Simulation summary

Ru2Co2CuAl5 (P4/mmm, no. 123) by SevenNet-l3i5 (machine-learned potential) -> bulk modulus 164 GPa
IrRhZnGa(110) surface (F-43m, no. 216), thickness t = 8.5 Å by HSE12 (remark: doubtful) -> density of states within about 0.2 eV of the Fermi level 0.333 states/eV per atom
Ba2WO3F4 (Cc), As substituting for O (site 3 of 3), 1 in 12 by DFT-r2SCAN -> substitution energy 7.27 eV
TiNiZnIn (F-43m, no. 216) by WC -> energy of formation -0.21 eV/atom
InGa3AsSb3 (Pmm2, no. 25), neutral Ga-site vacancy (site 2 of 3), 32-atom supercell, referenced to the pure elements by PET-OMat-S (machine-learned potential) -> defect formation energy 1.84 eV
MnAu2Ga (Fm-3m, no. 225), Ge-for-Ga substitution, 1/8 substitution by DFT-PBEsol -> substitution energy 0.63 eV
RbAgS3 (C2/c), (001) surface, 10.5 Å film by DFT-HSE06 -> ionization energy 5.11 eV
lakargiite (CaZrO3), As-for-O substitution (4-fold site), 1/24 substitution by DD-RSH-CAM -> theoretical gap between filled and empty levels 2.426 eV, net spin moment of the cell 1 μB, largest spin moment on one atom 0.380 μB
orthorhombic AgAlO2, Co-for-Al substitution, 1/8 substitution by DFT-HSE06 -> lattice constant a 5.488 Å, lattice constant b 6.964 Å, lattice constant c 5.431 Å, mean distance from the doped site to its 4 nearest neighbours 1.852 Å, change in volume per atom 0.959 %
Sc3RuPt2(10-10) surface (P-3m1, no. 164), thickness t = 3.9 Å by DFT-PBEsol -> surface energy 1.82 J/m2
MoSeTe (P6_3mc, no. 186), 2D sheet, 2L by sX-LDA -> theoretical band gap 0.82 eV
V3Fe (Pm-3n, no. 223) by OFR2 -> density of states within about 0.4 eV of the Fermi level 0.839 states/eV per atom